Simulation summary

[r²SCAN+rVV10] As4La8Se3 (C2/m): D(EF) = 0.50 per eV per atom